Formula & System & Functional & Remark & Result \\
\hline
α-Al$_{2}$O$_{3}$ (surface orientation (1-102), no adsorbates) & ordered monolayer of the alcohol C10H5F17O (R-OH → RO* + H*, R = 1H,1H,2H,2H-perfluorodecyl, H* on a surface anion), 3-molecule cell, 3.08 molecules/nm² & r2SCAN+rVV10 on rev-vdW-DF2 geometries & this kind of calculation missed its lab check; such changes were mostly too negative & WF shift vs. uncoated substrate (flat-band vacuum-level step) 0.31 eV \\
substitutional Sn on the Si site near the Si(001) surface covered with Si$_{4}$O$_{5}$N$_{2}$ & at a depth of 1.2 Å in amorphous Si$_{4}$O$_{5}$N$_{2}$ from interface 2, with 1 N and 3 O nearest neighbors & HSE06 & one site in one model & spin-only total magnetic moment of the supercell, charge state 0 0.00 μB; nearest-neighbor distance of the Sn atom, to O, charge state 0 1.950 Å; intrinsic atomic orbital charge, Sn atom, q = 0 1.34 e \\
uncovered (110) face of molybdenum & C atom (bonded to H, 2 C and Co, and to Mo of the surface; one of 2 alike) of intact adsorbed CoCp2, θ = 0.89 nm⁻² & PBEsol ΔSCF on r2SCAN+rVV10 geometries & not checked against measurements; partly dissociated, with a bond stretched by over 18% & XPS chemical shift of C 1s vs. C bonded to 4 H in CH$_{4}$(g) (adsorbate-free surface work function added) -1.69 eV \\
AlN(10-10) with OH and H coadsorbed one per site on all first-layer Al and N atoms respectively & band of the antisymmetric deformation of CH3 bonded to N (12 modes per cell) at the reacting site after the step O-H* + Hf(NMe2)4 → O-Hf(NMe2)3* + HNMe2, 0.9 nm² supercell & r2SCAN+rVV10 & noisy force constants; the product may have lower forms & ω$_{harm}$ (lowest mode of the band) 1454 cm⁻¹; harmonic frequency ω of the band's highest-frequency mode 1510 cm⁻¹ \\
amorphous In-Ga oxide (In:Ga = 1:1) & O atom (of a hydroxyl; neighbours Ga at 1.95 Å (which has 5 O), In at 2.16 Å (5 O); H at 0.975 Å; 0.98 Å from the defect) at interstitial H (charge +1; as a hydroxyl; nearest metals Ga at 2.4 Å, Ga at 2.4 Å, In at 2.8 Å, In at 2.9 Å and Ga at 3.0 Å), 1 eV broadening, energy scale calibrated to ZnO's measured peak & r2SCAN with a full core hole & such values missed their lab check; a learned potential made the glass; includes a lasting rearrangement of the glass & X-ray absorption onset E$_{onset}$ at the O K edge (0.25 Mb criterion) 533.36 eV; center of mass of the O K-edge XAS spectrum between 528 and 548 eV 539.62 eV; location of the 1st of 2 maxima in the O K-edge absorption cross-section 535.1 eV; photon energy of O K-edge absorption peak 2 of 2 540.3 eV \\
gaseous Ba(OH)2 & name: dihydroxobarium & binary-encounter-Bethe (BEB) theory on Hartree-Fock orbitals with an ωB97M-V threshold & this method missed its lab check; too low, as an outer core shell is left out & maximum total electron-impact ionization cross section 8.21 Å² \\
amorphous Al$_{2}$O$_{3}$ with one added Ta atom & charge state +4, E$_{F}$ at midgap, averaged over the lowest-energy site of each cell & r²SCAN & not checked against measurements; a learned potential made the glass & E$_{sol}$ vs. bulk Ta 1.75 eV; formation energy with μ_Ta set to the energy of an isolated Ta atom -6.16 eV \\
elementary step CH$_{2}$CHCHCH* → CHCHCHCH* + H* at the Hf/N-terminated (100) surface of HfN & - & harmonic transition-state theory on optB88-vdW//rev-vdW-DF2 & the same calculation in rev-vdW-DF2 missed its lab check on barriers & log10 of the forward rate coefficient in s⁻¹ at 200 °C 3.1; log10 of the forward rate coefficient in s⁻¹ at 300 °C 4.8; log10 of the forward rate coefficient in s⁻¹ at 400 °C 6.0; log₁₀(k_−1/s⁻¹), reverse step, per site with θ = 1 for each reacting adsorbate, T = 300 °C 5.0 \\
amorphous In-Zn oxide (In:Zn = 1:3) & Zn atom (bonded to 4 O; 2.85 Å from the defect) at an O vacancy holding one H (charge +1; as H on metal; the missing O was bonded to 1 In and 3 Zn; nearest metals Zn at 1.8 Å, In at 2.1 Å, Zn at 2.5 Å, Zn at 2.6 Å and Zn at 2.9 Å) & LAK on r2SCAN geometries & such values missed their lab check; a learned potential made the glass & ⁶⁷Zn quadrupolar coupling constant C_Q 31.3 MHz \\
bare m-HfO$_{2}$(001) surface & ordered monolayer of the carboxylic acid C12H22O2 (R-COOH → RCOO* + H*, R = undec-10-enyl, H* on a surface anion) & optB88-vdW on rev-vdW-DF2 geometries & not checked against measurements; the surface may rebuild to a lower form; a small difference, which magnifies errors; at one density or more, includes a rearrangement of the surface & grafting energy per additional molecule between grafting densities of 2.53 and 3.79 nm⁻² (negative = favourable) -3.5 eV \\
amorphous In-Zn-O with In:Zn = 2:1 & O atom (bonded to 4 In; 3.10 Å from the defect) at interstitial H (charge -1; as a hydroxyl; nearest metals In at 2.4 Å, In at 2.6 Å, Zn at 2.7 Å, Zn at 2.7 Å and In at 2.8 Å) & LAK on r2SCAN geometries & such values missed their lab check; a learned potential made the glass; it may ionize in a larger cell; metals trap two of the electrons, and in HSE06 such forms are almost never as stable as charge +1; the sign means little, as η is near 1 & ¹⁷O quadrupolar coupling constant C_Q -2.15 MHz \\
the aqueous oxidation of the Si-Si bond of SiH(OH)2-SiH3 (a cluster model of silicon) by peracetic acid with HF & 3 further explicit waters, etchant at 1 mol/L, its parts already together, multistep oxidation & PBE0-D3(BJ)/SMD//B3LYP-D4 & this method missed its lab check; the change with temperature is unreliable & log₁₀(k$_{TST}$/s⁻¹) per bond (80 °C, [preassociated etchant] = 1 M) 2.5 \\